DFT results

crystal; symmetry; system; method; remark; result
hydroxylated monoclinic ZrO2 (001) with a bridging OH density of 7.5 nm⁻²; -; "reaction O-Zr(C5H5)(NMe2)2* + H2O → O-Zr(C5H5)(NMe2)(OH)* + HNMe2 (co-reactant's ligand exchange; following O-H* + ZrCp(NMe2)3 → O-Zr(C5H5)(NMe2)2* + HNMe2; the grafted Zr is bonded to two O and one OH of the surface), 1.07 nm² supercell"; transition-state theory on rev-vdW-DF2//r2SCAN+rVV10; "r2SCAN+rVV10 missed its lab check on barriers; a higher saddle may lie on the way; the barrier may be largely the molecule's release from another site"; "log10 of the number of barrier crossings per second per free site from the gas at 1 Torr and 100 °C 0.6; log10 of the number of barrier crossings per second per free site from the gas at 1 Torr and 200 °C 0.9; log10 of the number of barrier crossings per second per free site from the gas at 1 Torr and 300 °C 1.1; log10 of the number of barrier crossings per second per free site from the gas at 1 Torr and 400 °C 1.2; common logarithm of the rate coefficient in s⁻¹ for reaction from the adsorbed state at T = 100 °C 1.5; common logarithm of the rate coefficient in s⁻¹ for reaction from the adsorbed state at T = 200 °C 3.9"
O diffusion along the Σ7 (0001) twist grain boundary in hcp Ru; -; -; RPBE; the same calculation in r2SCAN missed its lab check; "activation energy for diffusion along [3-1-20] (including any defect formation energy) 1.19 eV; activation energy for diffusion along [-15-40] (including any defect formation energy) 1.19 eV; change in diffusion activation energy from bulk to boundary (direction of lowest activation energy) 0.21 eV; activation energy in the easiest direction minus the bulk value, plus the segregation energy -0.94 eV"
InAl3P4; P-43m; Mn on Al's site, an ordered alloy, in the growth that favours it most, with chemical potentials relative to the elements of -1.01 eV for Mn and -1.28 eV for Al; r2SCAN with HSE06 band edges; "the defect may not keep this charge in a larger cell; not checked against measurements"; formation energy E_f of the defect with charge -2 for a Fermi level at the top of the valence band 5.08 eV
clean Si(001)-2×1, strained by −1.5% in its plane; -; reaction Ga (adatom) + Si (top layer) → Ga (top layer) + Si (adatom) (an adatom's exchange into the top layer), 2.29 nm² cell; RPBE//r2SCAN+rVV10; not checked against measurements; energy change of the reaction 0.72 eV
NbN; P-6m2; K migration by the vacancy mechanism, on Nb's site, paired with a vacancy of Nb; DFT (r2SCAN); "this method missed its lab check; a structure wasn't relaxed in its final electronic state"; activation energy of diffusion at a fixed vacancy concentration 2.25 eV
GaAlAs2 (P-4m2) with Cd on 6.25% of the Al sites (6.8×10²⁰ cm⁻³); -; ordered alloy, periodic array of neutral dopants, at the undoped r2SCAN lattice, no spin-orbit coupling; LAK on r2SCAN geometries; not checked against measurements; free-hole density normalized to the dopant density (p/N_dop) 1
amorphous GaZnO_x (Ga/Zn = 1/1); -; "Ga atom (with a share of the trapped electrons; neighbours O at 1.85, 1.86 and 1.94 Å; nearest metal Ga at 2.31 Å; 1.98 Å from the defect) at an O vacancy holding one H (charge -1; as H on metal; the missing O was bonded to 2 Ga and 1 Zn; nearest metals Ga at 1.4 Å, Ga at 2.0 Å, Zn at 2.0 Å, Ga at 3.3 Å and Ga at 3.5 Å)"; DFT (r2SCAN); "such values missed their lab check; a learned potential made the glass; metals trap two of the electrons; includes a lasting rearrangement of the glass; the sign means little, as η is near 1"; "nuclear quadrupole coupling constant C_Q of ⁷¹Ga 24.9 MHz; asymmetry ηQ of the quadrupole coupling tensor 0.91"
rutile GeO2:Zr (P42/mnm) with Zr_Ge on 2.08% of Ge sites, 7.5×10²⁰ cm⁻³; -; periodic charge-neutral doping, pristine r2SCAN lattice constants, SOC not included; LAK on r2SCAN geometries; not checked against measurements; "conduction band velocity normalized to the undoped band's at the level one electron per dopant would reach (corrected for the dopant array's band folding) 0.98; spectral weight of the unfolded conduction band at the level corresponding to one electron per dopant 96 %; Zr character of the conduction band at the Fermi level corresponding to one electron per dopant 0.3 %; pre-doping CB weight on the replaced atom at EF for 1 e⁻ per dopant 1.2 %"
non-crystalline In–Ga–Zn oxide with [In]:[Ga]:[Zn] = 2:3:1; -; "O atom (neighbours Ga at 1.81 Å (which has 4 O), Ga at 1.87 Å (4 O), Zn at 1.92 Å (4 O); 2.65 Å from the defect) at an O vacancy (charge 0; the missing O was bonded to 1 In, 2 Ga and 1 Zn; nearest metals In at 1.6 Å, Ga at 1.7 Å, Ga at 2.3 Å, Zn at 2.8 Å and Ga at 3.4 Å)"; DFT (r2SCAN); "not checked against measurements; a learned potential made the glass; with the core hole its sign may differ"; "initial-state O 1s core-level binding energy shift relative to the O average in the defect-free film 0.51 eV; initial-state chemical shift of the O 1s XPS binding energy from the same atom's defect-free value 0.41 eV"
NH2* → NH* + H* on Ir(111) at a NH precoverage of 7.8 nm⁻²; -; surface cell area 1.03 nm²; rev-vdW-DF2; "the layer has a lower arrangement that the search missed; the barrier may be far too high, as the path may not begin at the reactant's lowest pose; the barrier may be too low, as DFT didn't follow the whole path"; ν_imag of the transition state (magnitude, slab frozen) 805 1/cm
two-HF pathway for Si–O cleavage in the Si(OSiH3)3-OSiH3 model of SiO2 in aqueous solution; -; with 3 extra water molecules treated explicitly, 1 mol L⁻¹ preassembled etchant, via an associative pathway; ωB97M-V/SMD//B3LYP-D4; "this method missed its lab check; in ωB97M-V/SMD it lies below a neighboring minimum, so is no barrier from that side"; ΔG(separated reactants → TS2) at 25 °C (H transfer) 54.1 kJ/mol
wurtzite InN; -; Ca_In defect, chemical potentials referenced to the elemental phases; hybrid DFT (HSE06); "an unsure finite-size correction; not checked against measurements"; "defect formation enthalpy with the Fermi energy at midgap 0.14 eV; stable charge state q at midgap EF -1 e; formation energy E_f of the defect with charge 0 for a Fermi level at the top of the valence band 0.39 eV; formation energy E_f of the defect with charge -1 for a Fermi level at the top of the valence band 0.48 eV"